DFT results

1. t-Hf0.5Zr0.5O2 (101) slab in vacuum (P42/nmc, 6 cation layers), hkl w.r.t. the 3.6 × 3.6 × 5.2 Å cell, planes alternately Hf and Zr, clean surfaces, 2 Lu_Hf and 1 V_O in a 45 Å² lateral cell, dopants at the film centre: one-shot HSE06 on r2SCAN+rVV10 orbitals and geometries (remark: not checked against measurements; the doped film is only metastable; includes a rearrangement of a face) solution energy of Lu taking up bixbyite Lu2O3 and giving off monoclinic HfO2 -0.134 eV per Lu